r2SCAN with spin–orbit coupling run on ZnBa2B6O12 (P-1, No. 2), free holes finished: max. power factor/τ (T = 300 K) = 7.8 ×10¹⁰ W/(m K² s), max. power factor/τ (T = 600 K) = 8.4 ×10¹⁰ W/(m K² s), max. power factor/τ (T = 900 K) = 7.8 ×10¹⁰ W/(m K² s)